DFT results

Calculations on Zn6CaBa2 [P6/mmm, hexagonal] with r2SCAN meta-GGA yield an Im ε_inter at ħω = 0.5 eV of 79, an Im ε_inter at ħω = 0.75 eV of 37, an Im ε_inter at ħω = 1 eV of 28, an Im ε_inter at ħω = 1.25 eV of 21, an Im ε_inter at ħω = 1.5 eV of 18 and an Im ε_inter at ħω = 2 eV of 7.5.
With r2SCAN+rVV10, we obtain for Ba3Cu2Sb4 [C2/m] an Im ε_inter at ħω = 3 eV of 10 and an Im ε_inter at ħω = 5 eV of 7.4.
With r2SCAN meta-GGA, we obtain for Sc6AgS4 [Cmcm, orthorhombic] an Im ε_inter at ħω = 3 eV of 5.5 and an Im ε_inter at ħω = 5 eV of 4.9.
Calculations on Al10Pd2Ca [Cmcm, orthorhombic] with r2SCAN meta-GGA yield an Im ε_inter at ħω = 0.5 eV of 127, an Im ε_inter at ħω = 0.75 eV of 84, an Im ε_inter at ħω = 1 eV of 62, an Im ε_inter at ħω = 1.25 eV of 53, an Im ε_inter at ħω = 1.5 eV of 46 and an Im ε_inter at ħω = 2 eV of 31.
With r2SCAN meta-GGA, we obtain for Sn3Pd4ScBa2 [P-4m2, tetragonal] an Im ε_inter at ħω = 0.5 eV of 59, an Im ε_inter at ħω = 0.75 eV of 41, an Im ε_inter at ħω = 1 eV of 29, an Im ε_inter at ħω = 1.25 eV of 25, an Im ε_inter at ħω = 1.5 eV of 19 and an Im ε_inter at ħω = 2 eV of 11.
With r2SCAN meta-GGA, we obtain for Ga8Sr3 [Immm, orthorhombic] an Im ε_inter at ħω = 0.5 eV of 41, an Im ε_inter at ħω = 0.75 eV of 34, an Im ε_inter at ħω = 1 eV of 20, an Im ε_inter at ħω = 1.25 eV of 15, an Im ε_inter at ħω = 1.5 eV of 20 and an Im ε_inter at ħω = 2 eV of 22.
Calculations on Ti2GeSi [P2_1/m, monoclinic] with r2SCAN meta-GGA yield an Im ε_inter at ħω = 3 eV of 11 and an Im ε_inter at ħω = 5 eV of 13.
With r2SCAN meta-GGA, we obtain for In9Cu2Ca3 [Immm, orthorhombic] an Im ε_inter at ħω = 0.5 eV of 51, an Im ε_inter at ħω = 0.75 eV of 63, an Im ε_inter at ħω = 1 eV of 47, an Im ε_inter at ħω = 1.25 eV of 37, an Im ε_inter at ħω = 1.5 eV of 32 and an Im ε_inter at ħω = 2 eV of 25.
With r2SCAN meta-GGA, we obtain for Rh4Ca3Si4 [I-43m, cubic] an Im ε_inter at ħω = 3 eV of 8.7 and an Im ε_inter at ħω = 5 eV of 7.1.
Calculations on InIr [C2/m, monoclinic] with r2SCAN meta-GGA yield an Im ε_inter at ħω = 0.5 eV of 71, an Im ε_inter at ħω = 0.75 eV of 44, an Im ε_inter at ħω = 1 eV of 35, an Im ε_inter at ħω = 1.25 eV of 24, an Im ε_inter at ħω = 1.5 eV of 22 and an Im ε_inter at ħω = 2 eV of 18.
Calculations on Ga3AgMg2 [Fmmm, orthorhombic] with r2SCAN meta-GGA yield an Im ε_inter at ħω = 3 eV of 12 and an Im ε_inter at ħω = 5 eV of 2.9.
Calculations on Al3Au8Sr3 [C2/m, monoclinic] with r2SCAN meta-GGA yield an Im ε_inter at ħω = 3 eV of 6.7 and an Im ε_inter at ħω = 5 eV of 4.8.
With r2SCAN meta-GGA, we obtain for Sn6InLa [P4/mmm, tetragonal] an Im ε_inter at ħω = 0.5 eV of 158, an Im ε_inter at ħω = 0.75 eV of 97, an Im ε_inter at ħω = 1 eV of 79, an Im ε_inter at ħω = 1.25 eV of 66, an Im ε_inter at ħω = 1.5 eV of 43 and an Im ε_inter at ħω = 2 eV of 26.
With r2SCAN meta-GGA, we obtain for Mg5CaSr4 [P4/mmm, tetragonal] an Im ε_inter at ħω = 3 eV of 4.5 and an Im ε_inter at ħω = 5 eV of 1.5.
With r2SCAN meta-GGA, we obtain for Sr2Zn17 [R-3m] an Im ε_inter at ħω = 3 eV of 13 and an Im ε_inter at ħω = 5 eV of 3.5.
Calculations on PtPd2Co [P4mm, tetragonal] with r2SCAN meta-GGA yield an Im ε_inter at ħω = 3 eV of 11 and an Im ε_inter at ħω = 5 eV of 5.1.
Calculations on Zr2Pt2Ga [C2/c] with r2SCAN meta-GGA yield an Im ε_inter at ħω = 3 eV of 13 and an Im ε_inter at ħω = 5 eV of 9.7.
Calculations on AuBa3 [P4/mmm, tetragonal] with r2SCAN meta-GGA yield an Im ε_inter at ħω = 0.5 eV of 40, an Im ε_inter at ħω = 0.75 eV of 27, an Im ε_inter at ħω = 1 eV of 21, an Im ε_inter at ħω = 1.25 eV of 19, an Im ε_inter at ħω = 1.5 eV of 11 and an Im ε_inter at ħω = 2 eV of 11.
With r2SCAN meta-GGA, we obtain for Zn2Au5Pd [Pbam, orthorhombic] an Im ε_inter at ħω = 0.5 eV of 46, an Im ε_inter at ħω = 0.75 eV of 92, an Im ε_inter at ħω = 1 eV of 49, an Im ε_inter at ħω = 1.25 eV of 27, an Im ε_inter at ħω = 1.5 eV of 19 and an Im ε_inter at ħω = 2 eV of 13.
Calculations on Rh2TiHf [Fm-3m, cubic] with r2SCAN meta-GGA yield an Im ε_inter at ħω = 3 eV of 12 and an Im ε_inter at ħω = 5 eV of 13.
Calculations on WV4 [R-3m, rhombohedral] with r2SCAN meta-GGA yield an Im ε_inter at ħω = 3 eV of 21 and an Im ε_inter at ħω = 5 eV of 13.
Calculations on LuIr3B2 [P6/mmm] with r2SCAN meta-GGA yield an Im ε_inter at ħω = 3 eV of 18 and an Im ε_inter at ħω = 5 eV of 9.2.
With r2SCAN meta-GGA, we obtain for Pt3Si2 [Cmcm] an Im ε_inter at ħω = 0.5 eV of 31, an Im ε_inter at ħω = 0.75 eV of 19, an Im ε_inter at ħω = 1 eV of 18, an Im ε_inter at ħω = 1.25 eV of 21, an Im ε_inter at ħω = 1.5 eV of 20 and an Im ε_inter at ħω = 2 eV of 16.
With r2SCAN meta-GGA, we obtain for Sn2InAg3 [Cmcm, orthorhombic] an Im ε_inter at ħω = 0.5 eV of 98, an Im ε_inter at ħω = 0.75 eV of 60, an Im ε_inter at ħω = 1 eV of 39, an Im ε_inter at ħω = 1.25 eV of 37, an Im ε_inter at ħω = 1.5 eV of 37 and an Im ε_inter at ħω = 2 eV of 19.
Calculations on NiNd2B10 [Pbam, orthorhombic] with r2SCAN meta-GGA yield an Im ε_inter at ħω = 0.5 eV of 38, an Im ε_inter at ħω = 0.75 eV of 26, an Im ε_inter at ħω = 1 eV of 19, an Im ε_inter at ħω = 1.25 eV of 13, an Im ε_inter at ħω = 1.5 eV of 11 and an Im ε_inter at ħω = 2 eV of 14.
Calculations on Zr2CrB6 [P6/mmm] with r2SCAN meta-GGA yield an Im ε_inter at ħω = 0.5 eV of 62, an Im ε_inter at ħω = 0.75 eV of 43, an Im ε_inter at ħω = 1 eV of 34, an Im ε_inter at ħω = 1.25 eV of 24, an Im ε_inter at ħω = 1.5 eV of 19 and an Im ε_inter at ħω = 2 eV of 16.
Calculations on PdNi6Ca3B2 [R-3m, rhombohedral] with r2SCAN meta-GGA yield an Im ε_inter at ħω = 3 eV of 8.6 and an Im ε_inter at ħω = 5 eV of 6.2.
Calculations on MgIr4Zn2Ge [P4/mmm] with r2SCAN meta-GGA yield an Im ε_inter at ħω = 0.5 eV of 31, an Im ε_inter at ħω = 0.75 eV of 17, an Im ε_inter at ħω = 1 eV of 9.9, an Im ε_inter at ħω = 1.25 eV of 7.9, an Im ε_inter at ħω = 1.5 eV of 9.4 and an Im ε_inter at ħω = 2 eV of 14.
Calculations on Au5Sn4Sb [R-3m] with r2SCAN meta-GGA yield an Im ε_inter at ħω = 0.5 eV of 129, an Im ε_inter at ħω = 0.75 eV of 50, an Im ε_inter at ħω = 1 eV of 27, an Im ε_inter at ħω = 1.25 eV of 24, an Im ε_inter at ħω = 1.5 eV of 19 and an Im ε_inter at ħω = 2 eV of 18.
With r2SCAN meta-GGA, we obtain for Rh5WMg2B2 [P4/mbm, tetragonal] an Im ε_inter at ħω = 0.5 eV of 47, an Im ε_inter at ħω = 0.75 eV of 32, an Im ε_inter at ħω = 1 eV of 33, an Im ε_inter at ħω = 1.25 eV of 26, an Im ε_inter at ħω = 1.5 eV of 19 and an Im ε_inter at ħω = 2 eV of 15.
With r2SCAN+rVV10, we obtain for Ag2RbBr4 [P4_2/mmc, tetragonal] an Im ε_inter at ħω = 3 eV of 0.24 and an Im ε_inter at ħω = 5 eV of 0.81.
Calculations on Mo2CrB2 [Immm] with r2SCAN meta-GGA yield an Im ε_inter at ħω = 0.5 eV of 91, an Im ε_inter at ħω = 0.75 eV of 57, an Im ε_inter at ħω = 1 eV of 51, an Im ε_inter at ħω = 1.25 eV of 33, an Im ε_inter at ħω = 1.5 eV of 29 and an Im ε_inter at ħω = 2 eV of 23.